First-principles data

According to PBEsol ΔSCF on r²SCAN+rVV10 geometries, a surface N atom (bonded to 5 Ti, and to Mo of the adsorbate; level with the adsorbate-free surface's top heavy atom) beside the adsorbed product of the step MoF6 → MoF5* + F* on pristine TiN(100) (surface concentration Γ = 0.86 nm⁻²) (remark: its lab check passed, but had no case like this; the program warned about the relaxation's electronic state; may be in another magnetic state; the product may have lower forms) has a N 1s BE (vs. E_F, one-point calibration to experiment) of 397.36 eV and a N 1s relative binding energy (substrate line set to zero) of -0.08 eV.

At the LAK level, interstitial O in a stack of orthorhombic Hf0.5Zr0.5O2 between TiN(111) electrodes with 5.6 more O per nm² (5.5 Å from the electrode's outer plane at interface 1, in the orthorhombic Hf0.5Zr0.5O2, 6.3×10¹³ per cm²) (remark: one site in one model; only one void was searched; not checked against measurements) shows a formation energy with the electron reservoir at the electrode Fermi level and O₂ molecules as the atomic reservoir of -4.11 eV.

At the harmonic transition-state theory on rev-vdW-DF2 level, the reaction Ir(acac)3* + O* → Ir(acac)2* + CH3C(O)2CHC(CH3)O* on Ir(111) precovered with 5.0 O per nm² (1.61 nm² cell, acac: acetylacetonate) (remark: this method missed its lab check on clean surfaces' barriers; the barrier may be too low, as DFT didn't follow the whole path; the path may rise further; only an estimate, as no saddle converged; may be too fast, as any rise to the separated fragments isn't counted) shows a log10(k_f/s⁻¹) at 200 °C, per site at unit coverages of -15.2, a log10(k_f/s⁻¹) at 300 °C, per site at unit coverages of -10.2 and a log10(k_f/s⁻¹) at 400 °C, per site at unit coverages of -6.7.

At the a collision-limit estimate on ωB97M(2)//PBE0-D3(BJ) level, the gas-phase reaction Ru(chd)(CO)3 → Ru(CO)3 + chd (chd: 1,3-cyclohexadiene) (remark: not checked against measurements) shows a log10(k∞,max/s⁻¹) at 200 °C of -13.0, a log10(k∞,max/s⁻¹) at 300 °C of -7.1 and a log10(k∞,max/s⁻¹) at 400 °C of -3.0.